At the r2SCAN+rVV10 level, orthorhombic Sc₄BBr₆ [Pbam, no. 55] shows a Sc 3d PDOS at EF (states/eV/Sc atom) of 0.80, a B 2p PDOS at EF (states/eV/B atom) of 0.043 and a Br 4p PDOS at EF (states/eV/Br atom) of 0.029.